crystal & symmetry & functional & result \\
\hline
CaCu4Al8 & I4/mmm & r²SCAN & average on-site harmonic force constant for calcium 105 N/m; average on-site harmonic force constant for copper 95 N/m; average on-site harmonic force constant for aluminum 114 N/m \\
perovskite CaNbO$_{3}$ & - & r²SCAN & average on-site harmonic force constant for calcium 88 N/m; average on-site harmonic force constant for niobium 390 N/m; average on-site harmonic force constant for oxygen 168 N/m \\
NiIrF$_{6}$ & #163 & r²SCAN+U & average on-site harmonic force constant for nickel 211 N/m; average on-site harmonic force constant for iridium 785 N/m; average on-site harmonic force constant for fluorine 152 N/m \\
Sc$_{2}$GeS$_{4}$ & #62 & r²SCAN & average on-site harmonic force constant for scandium 137 N/m; average on-site harmonic force constant for germanium 68 N/m; average on-site harmonic force constant for sulfur 111 N/m \\